Calculated properties

Compound; Case; Theory; Remark; Result
chlorine-on-oxygen substitutional defect in amorphous indium-gallium-zinc oxide (In:Ga:Zn molar ratio of 2:1:1); O site, first-shell In at 2.10, 2.17, 2.19 and 2.38 Å in the undefected cell; HSE06 (relaxed in HSE06); "a learned potential made the glass; not checked against measurements; one site in one model"; (+/-) transition level below the conduction band -0.11 eV
N on O's site in amorphous InGaZnO4; at an O site originally bonded to Ga at 1.89 Å, Zn at 2.02 Å, In at 2.18 Å; DFT (r2SCAN); "a learned potential made the glass; not checked against measurements, and a related check on crystals missed; the RPA puts such levels lower in energy; one site in one model"; (+/-) transition level below the conduction band 0.92 eV
nitrogen-on-oxygen substitutional defect in amorphous indium-gallium-zinc oxide (In:Ga:Zn molar ratio of 5:1:6); mean of the values at the individual sites; hybrid DFT (HSE06); "a learned potential made the glass; not checked against measurements, and a related check on crystals missed; the RPA puts such levels lower in energy"; (+/-) transition level below the conduction band 0.49 eV
N_O in amorphous In-Zn oxide (In:Zn = 1:3); O site, d(O–Zn) = 1.95, 1.98, 2.01 Å and d(O–In) = 2.22 Å in the defect-free cell; HISS; "a learned potential made the glass; not checked against measurements, and a related check on crystals missed; a single hole may be bound too weakly; one site in one model"; "donor ionization energy (+/0) 1.35 eV; (0/-) acceptor level below the conduction band 1.47 eV; (+/0) donor level above the valence band 1.51 eV; acceptor ionization energy (0/-) 1.39 eV"
H at an interstitial site in amorphous In-Ga oxide (In:Ga = 1:5 at. ratio); 180-atom supercell, sample 6; DFT (r2SCAN); "a learned potential made the glass; not checked against measurements; the RPA puts such levels lower in energy"; "charge transition level ε(+1/-1) below the CBM using the lowest-energy site of each charge state (-1 state restricted to the hydride) -0.94 eV; (+1/-1) charge transition level below the conduction band minimum, between the most stable site of each charge state -0.66 eV"
oxygen interstitial (O_i) in a-In-Ga-Zn-O with In:Ga:Zn = 10:1:1; site of a peroxide dumbbell at defect charge 0, one O lying 1.87 Å from Ga and 2.24 Å from In, its partner 2.21 and 2.30 Å from two In atoms; HISS; "a learned potential made the glass; not checked against measurements, and a related check on crystals missed; a single hole may be bound too weakly; one site in one model"; "(0/-) acceptor level below the conduction band -0.01 eV; (-/2-) double acceptor level below the conduction band 1.39 eV; acceptor ionization energy (0/-) 2.99 eV; (-/2-) double acceptor level above the valence band 1.59 eV"
chlorine-on-oxygen substitutional defect in amorphous indium-gallium-zinc oxide (In:Ga:Zn molar ratio of 2:1:2); nearest neighbors of the original O atom: Ga (1.94 Å), Zn (1.98 Å), Zn (1.99 Å), In (2.22 Å); hybrid DFT (HSE06); "a learned potential made the glass; not checked against measurements; one site in one model; in a larger cell the conduction band may take its electrons; includes a lasting rearrangement of the glass"; (+/-) transition level below the conduction band -0.85 eV
molecular O₂ at an interstitial site in a-In-Zn-O (In:Zn atomic ratio 1:5); void-adjacent site where it sits as triplet O₂ in charge state 0, one O not bonded to any metal, the other bonded to Zn at 2.34 Å; DD-PBE0; "a learned potential made the glass; not checked against measurements, and a related check on crystals missed; one site in one model; includes a lasting rearrangement of the glass"; "(0/2-) transition level below the conduction band 0.66 eV; (0/-) acceptor level below the conduction band 1.43 eV; (-/2-) double acceptor level below the conduction band -0.11 eV"